Calculated properties

[r2SCAN+rVV10] one Co adatom on the Cu(111) surface biaxially compressed by 1.5%: nearest-neighbour distance to Cu at the saddle point for the most facile hop = 2.32 Å, height above the topmost atom of the clean surface at the saddle point of the lowest-barrier hop = 1.83 Å, q_Bader(TS), lowest-barrier hop = 0.22 e, abs(μ_spin) on the adatom (Hirshfeld, easiest-hop saddle) = 2.12 μB